Simulation summary

- Mn2Si3O8 (P-1): DFT (r2SCAN) shear modulus G 22 GPa, modulus of elasticity 60 GPa
- tetragonal Cu<sub>4</sub>SrO<sub>3</sub> (#82): DFT (r2SCAN) ΔE<sub>f</sub> -1.07 eV atom⁻¹
- triclinic SnCs<sub>4</sub>Ge<sub>8</sub> (#1): DFT (r2SCAN) calculated density 4.04 g cm⁻³, ΔE vs. competing phases 13 meV atom⁻¹, E<sub>coh</sub> per atom 3.05 eV atom⁻¹
- monoclinic Mo<sub>4</sub>O<sub>11</sub> (#7): r²SCAN+U shear modulus G 30 GPa, modulus of elasticity 69 GPa
- tetragonal Ta<sub>4</sub>Ba<sub>3</sub>O<sub>12</sub> (#123): DFT (r2SCAN) shear modulus G 110 GPa, modulus of elasticity 281 GPa
- chalcopyrite MgSiAs<sub>2</sub> (#122): derived from diffusion Monte Carlo on cohesion (with LDA's fixed nodes) and from the RPA on formation and cohesion (on r²SCAN's orbitals) RPA underestimation of the cohesive energy 0.13 eV atom⁻¹
- monoclinic WTa<sub>2</sub>O<sub>7</sub> (#14): r²SCAN+rVV10 calculated density 9.39 g cm⁻³, ΔE vs. competing phases 8 meV atom⁻¹, E<sub>coh</sub> per atom 7.33 eV atom⁻¹, total density of states (TDOS) at E<sub>F</sub> 0.04 per eV per atom
- hexagonal HgPt(10-13) surface (#191): DFT (r2SCAN) work function Φ 4.95 eV
- rhombohedral PdNi<sub>3</sub>Sb<sub>3</sub> (#166): DFT (r2SCAN) magnetization M 0.00 μB per atom
- monoclinic Co<sub>2</sub>MgY (#10), double counting: fixed, bands: pbesol, kelvin: 600: PBEsol+DMFT at 600 K with a fixed double counting spectral weight on magnetic ions normalised to the total at the poorer edge of the DMFT energy gap, assigned 0 if there is no gap or a broad band sets it 0.00 %
- monoclinic AlTi<sub>3</sub>P<sub>4</sub> (#10): r²SCAN+rVV10 magnetization M 0.00 μB per atom
- trigonal Ga<sub>3</sub>Co<sub>2</sub>(0001) surface (#164): DFT (r2SCAN) work function Φ 4.73 eV
- orthorhombic YPON<sub>2</sub> (#62): DFT (r2SCAN) calculated density 5.71 g cm⁻³, ΔE vs. competing phases 746 meV atom⁻¹, E<sub>coh</sub> per atom 5.26 eV atom⁻¹
- Al2 Bi1 P1 (No. 122): r²SCAN+rVV10 magnetization M 0.00 μB per atom
- trigonal Ga<sub>3</sub>Fe<sub>2</sub> (#164): the RPA on formation and cohesion (on r²SCAN's orbitals) cohesive energy in the random-phase approximation 3.51 eV atom⁻¹, formation energy in the random phase approximation -0.19 eV atom⁻¹
- α-MoSi<sub>2</sub>(001) surface: DFT (r2SCAN) surface energy γ 2.46 J m-2